DFT results

Formula & System & Method & Remark & Result \\
\hline
amorphous SiO2 with 4.1 OH per nm² & etch step (*O)2SiF2 + HF(g) → (*O)SiF3 + *OH (HF breaking the Si-O back bond), at a site where one Si atom starts bonded to F at 1.58, F at 1.58, O at 1.59, O at 1.61 Å, 1.45 nm² cell & ωB97M-V//r²SCAN+rVV10 & r2SCAN+rVV10 missed its lab check on barriers; one patch of a glass that a learned potential made; one site of one small amorphous model; the surface is metastable, as it has a lower form & intrinsic activation energy (relative to the adsorbed reactant) 1.13 eV \\
H-covered Si(111) & reaction GeH3(g) + H* → GeH4(g) (abstraction by a radical) at a surface Si atom, 1.15 nm² cell & HSE06-D3(BJ)//r²SCAN+rVV10 with a ωB97M-V cluster correction & r2SCAN+rVV10 missed its lab check on barriers; a barrierless path may exist & activation barrier from the adsorbed state 0.20 eV; apparent activation energy (TS relative to the separated reactants) -0.08 eV; reverse activation energy from the adsorbed products 0.33 eV; overall activation energy, largest rise from any state to a later one, with desorption included 0.21 eV \\
hydroxylated wurtzite ZnO(10-10), with 3.0 terminal OH, 3.0 bridging OH and 3.0 H2O per nm² & reaction O-H* + AlMe3 → O-AlMe2* + CH4 (first ligand exchange), 1.34 nm² cell & HSE06-D3(BJ)//r²SCAN+rVV10 & r2SCAN+rVV10 missed its lab check on barriers & activation barrier from the adsorbed state 0.59 eV; apparent activation energy (TS relative to the separated reactants) -0.98 eV; reverse activation energy from the adsorbed products 2.32 eV \\
bare InAs(110) & etch step (*AsF)(*F)2InF → the surface without it + InF3(g) (InF3 leaving; once the site has reacted with 3 F2), 1.57 nm² cell & RPBE//r²SCAN+rVV10 & not checked against measurements; it's only for a move to another site; the saddle covers only part of the step; the saddle may be that of another motion & barrier height 0.39 eV; reverse activation energy from the adsorbed products 0.40 eV; overall energy barrier, desorption included (largest energy rise from any state to any later state) 0.89 eV \\
unpassivated Co(0001) surface & reaction TaCl5 → TaCl4* + Cl* (dissociative adsorption), 0.84 nm² cell & rev-vdW-DF2//r²SCAN+rVV10 & r2SCAN+rVV10 missed its lab check on barriers & activation barrier from the adsorbed state 0.09 eV; apparent activation energy (TS relative to the separated reactants) -2.57 eV; reverse barrier height E_b,rev 0.37 eV \\
pristine (110) facet of InP & reaction In(CH3)3(g) → In(CH3)2* + CH3* (dissociative adsorption; In(CH3)2 goes to the P atom and CH3 to the In atom) at two top atoms that face each other across a trough (bare In and bare P), 1.47 nm² cell & HSE06-D3(BJ)//r²SCAN+rVV10 & r2SCAN+rVV10 missed its lab check on barriers; a barrierless path may exist; a higher saddle may lie on the way; a lower path may exist; the saddle covers only a later part of the step; the saddle may be that of another motion & forward energy barrier from the beginning of the minimum-energy path 0.16 eV; ΔE‡ relative to separated reactants -1.46 eV \\
bare rutile TiO2(110) & reaction H2S → SH* + H* (dissociative adsorption), 1.15 nm² cell & RPBE//r²SCAN+rVV10 & r2SCAN+rVV10 missed its lab check on barriers; sensitive to the slab's thickness & activation barrier from the adsorbed state 0.23 eV; apparent activation energy (TS relative to the separated reactants) 0.11 eV; reverse barrier height E_b,rev 0.32 eV \\
bixbyite-structure In2O3(111) surface hydroxylated with 3.4 bridge-bonded OH per nm² & reaction O-H* + O-GaEt2* → (O)2GaEt* + C2H6 (later ligand exchange; following O-H* + GaEt3 → O-GaEt2* + C2H6; the grafted Ga is bonded to one O and one OH of the surface), 1.78 nm² cell & HSE06-D3(BJ)//r²SCAN+rVV10 & r2SCAN+rVV10 missed its lab check on barriers; a lower path may exist & forward activation energy 1.86 eV; reverse activation energy from the adsorbed products 1.30 eV \\
(2×1)-reconstructed Ge(100) carrying one F on every dimer atom & etch step (*Ge)GeF3 + Br(g) → *Ge• + GeBrF3(g) (Br• breaking the last Ge-Ge back bond; once the site has reacted with 2 F2), 1.28 nm² cell & rev-vdW-DF2//r²SCAN+rVV10 & r2SCAN+rVV10 missed its lab check on barriers; a barrierless path may exist; any barrier to the etchant's arrival is left out; its electronic state is in doubt; semilocal DFT tends to lower or remove radicals' barriers; the saddle covers only a later part of the step & activation energy referenced to the starting configuration of the path -0.02 eV \\
chlorine-passivated Si0.5Ge0.5(100)-2×1 surface with a single Cl bonded to every dimer atom & etch step (*Ge)2SiCl2 + Cl2(g) → (*Ge)SiCl3 + *GeCl (Cl2 breaking the Si-Ge back bond; once the site has reacted with 1 Cl2), at the Si that starts bonded to Cl at 2.03, Cl at 2.09, Ge at 2.37 and Ge at 2.43 Å, whose 2.43 Å bond breaks, 1.22 nm² cell & HSE06-D3(BJ)//r²SCAN+rVV10 & r2SCAN+rVV10 missed its lab check on barriers; a lower path may exist; includes the strain of a crowded layer; one random arrangement of the alloy & energy barrier from the adsorbed reactants to the transition state 0.62 eV; E(TS) − E(separated reactants) 0.38 eV; back-reaction barrier 2.53 eV; effective barrier (largest energy rise from an earlier to a later state along the pathway) 0.62 eV \\
hydroxylated rutile SnO2(110), with 4.7 terminal OH and 4.7 bridging OH per nm² & etch step *Sn + *OH + HF(g) + HF(g) → *Sn-F + HF(g) + H2O(g) (HF turning OH into H2O, with a second HF as the proton's relay), 1.29 nm² cell & HSE06-D3(BJ)//r²SCAN+rVV10 & not checked against measurements; sensitive to the slab's thickness & energy barrier from the adsorbed reactants to the transition state 0.89 eV; E(TS) − E(separated reactants) -0.28 eV; reverse activation energy relative to the adsorbed products 1.09 eV; overall activation energy (maximum energy rise from any state to any later state, desorption included) 1.19 eV \\
otherwise clean AlAs(110) & reaction AsH2* → AsH* + H* (decomposition of an adsorbed fragment; the group's H moves to a surface As atom that is three or more bonds from its site) at two bonded surface atoms (Al-AsH2 and As-H), 1.36 nm² cell & r²SCAN+rVV10 & this method missed its lab check on barriers; a lower path may exist & forward activation energy 1.43 eV; reverse barrier height E_b,rev 0.49 eV \\